Computed values

Formula, System, Method, Remark, Result
2H-WS2, "tungsten vacancy next to nitrogen on the sulfur site (V_W–N_S), 2H polytype, at the measured lattice, charge 0, Cs symmetry, local vibrational mode: the highest of 2", DFT (PBEsol), -, harmonic frequency 673 1/cm
otherwise hydrogen-covered silicon (110) face, "band of the bend of SiH bonded to Ge and two Si (2 modes per cell) at the reacting site after the step GeH4(g) → GeH3* + H* (at two bonded surface atoms (bare Ge and bare Ge)), 1.3 nm² cell", rev-vdW-DF2, the product may have lower forms, intensity-weighted band center in the harmonic approximation 606 1/cm
"hydroxylated α-cristobalite SiO2(101) (single silanols, 4.9 OH/nm²)", "band of the Si-O stretch of O bonded to Al and Si (mixed with the Al-O stretch of O bonded to Al and Si; one mode per cell) at the reacting site after the step O-SiMe3* + Al2Me6 → O-Al2Me5* + SiMe4 (earlier: SiMe3(NMe2) binds at O-H and loses NMe2 as HNMe2), 1.6 nm² cell", r2SCAN+rVV10, such values missed their lab check in r2SCAN+rVV10; the product may have lower forms, harmonic vibrational frequency 1101 1/cm; harmonic wavenumber with deuterium substituted for hydrogen 1100 1/cm
hafnon (HfSiO4), "hafnium vacancy next to a silicon-on-hafnium antisite defect (V_Hf–Si_Hf), charge -4, C2 symmetry, local vibrational mode: the 2nd highest of 3 found about its light atoms, in a phonon gap", RPBE at r2SCAN's lattice, "its lab check passed, but had no case like this", harmonic frequency 750 1/cm
GaN, "interstitial nitrogen next to iron on the gallium site (N_i–Fe_Ga), charge 0, Cs symmetry, local vibrational mode: the highest of 4, mainly a stretch of N-N", r2SCAN meta-GGA, -, harmonic frequency 1286 1/cm; harmonic wavenumber after ¹⁴N → ¹⁵N isotopic substitution at the defect N atom 1262 1/cm; vibrational frequency in the harmonic approximation with an N at 1.32 Å from the defect's N labeled as ¹⁵N rather than ¹⁴N 1268 1/cm
bare Mo(110), "band of the Ta-Cl stretch of Cl bonded to Mo and Ta (mixed with the symmetric Mo-Cl stretch of Cl bonded to three Mo; one mode per cell) at the reacting site after the step TaCl5 → TaCl4* + Cl*, 1.1 nm² cell", rev-vdW-DF2, such values missed their lab check in r2SCAN+rVV10; the product may have lower forms, harmonic vibrational frequency 295 1/cm
β-Si3N4(0001) with surface densities of 6.0 nm⁻² for NH2 and 6.0 nm⁻² for NH, "band of the antisymmetric Si-N stretch of N bonded to Hf and two Si (one mode per cell) at the reacting site before the step N-HfCl2(NH2)* + NH3 → N-HfCl(NH2)2* + HCl (earlier: HfCl4 binds at N-H and loses Cl as HCl, then NH3 replaces the grafted group's Cl with NH2, releasing HCl), 1.5 nm² cell", DFT (PBEsol), such values missed their lab check in r2SCAN+rVV10, harmonic vibrational frequency 1052 1/cm
bare Al(111), "band of the Ru-C stretch of C bonded to O and Ru (mixed with the skeletal bend at C bonded to three C and Ru; skeletal bend at Ru bonded to three Al and six C; one mode per cell) at the reacting site after the step Ru(dmbd)(CO)3 → Ru(dmbd)(CO)2* + CO* (dmbd = 2,3-dimethylbutadiene), 1.1 nm² cell", r2SCAN+rVV10, such values missed their lab check in r2SCAN+rVV10; the product may have lower forms, harmonic vibrational frequency 460 1/cm